DFT results

[DFT-PBEsol] tetragonal Te5 Tl2 in I4/m, no. 87: cell volume per atom = 33.6 Å³ per atom
[DFT-HSE06] tetragonal Al3 Os4 Si1 in P4/mmm, no. 123: cell volume per atom = 13.1 Å³ per atom